Simulation summary

At the DFT-r2SCAN level, a Si dopant on a B site complexed with a C dopant on a B site in cubic BN [F-43m] (charge 0, atom: N with 1 C at 1.53 Å, 2 B at 1.53 Å and 1 Si at 1.70 Å, 1.5 Å from the defect) shows a QTAIM atomic charge of N in the ground state of -1.88 e and a change in N Bader charge relative to the perfect crystal of 0.31 e. At the r2SCAN on r2SCAN+rVV10 geometries level, an N atom (in C8H25HfN4; bonded to 2 C and Hf; one of 3 alike) of reacted Hf(NMe2)4 (split into C6H18HfN3 (on O) and C2H7N (with H from the slab, with no bond to the surface)) on (OH + H)/AlN(10-10) (one Al-OH bond per top Al, one N-H bond per top N) (at a coverage of 1.08/nm²) (remark: the surface is metastable, as it has a lower form; other products may be lower) shows an atoms-in-molecules (AIM) charge on N in the ground state of -1.30 e, a Bader charge on core-ionised N, counting the hole's positive charge of -1.21 e, a core-hole-induced increase in the adsorbate's Bader electron count (overestimates CT) of 0.13 and a range of initial-state N 1s core-level shifts among like atoms (max − min) of 0.19 eV. According to DFT-r2SCAN, a N dopant on an O site complexed with a Ge dopant on a La site in hexagonal La<sub>2</sub>O<sub>3</sub> [P-3m1] (charge +2, on the O site with 4 La at 2.37 to 2.45 Å, atom: N with 1 O at 1.52 Å, 1 Ge at 1.86 Å and 2 La at 2.59 to 2.60 Å, part of the defect) has a QTAIM atomic charge of N in the ground state of -0.95 e.